Simulation summary

[r²SCAN] Nb3WO8 in Cmmm, #65, (100) plane strained biaxially by +1.5%: lattice constant a = 6.952 Å, unit-cell edge length b = 7.131 Å, c lattice constant = 5.777 Å, ρ = 6.848 g/cc, average nearest-neighbor distance ⟨d_NN⟩ = 2.011 Å, shortest O–neighbor distance in the first coordination shell = 1.918 Å